DFT results

When Ta2VFe3 (space group P6_3/mmc) is calculated with optB88-vdW, the density of states within about 0.4 eV of the Fermi level is 1.330 states/eV per atom, the spin polarisation near the Fermi level is -11.92 % and the largest spin moment on one atom is 1.248 μB.
We ran GGA-PBEsol on Mn2Mo3Pt2Ni3 (space group P4/mmm) (remark: doubtful: a reported test of magnetic order or of stability may not show what is said of it) and found that its magnetic moment is 0.8 μB per atom.
We ran HSE06 on BaScCuSe3 (space group Cmcm) (-1.5% strain applied along the [100] axis) and found that its calculated smallest direct gap is 1.691 eV.
When In2Al4N5Sb (space group P3m1) is calculated with MACE-MPA-0 (machine-learned potential), the lowest optical phonon at the zone centre (negative if imaginary) is 25.98 cm⁻¹.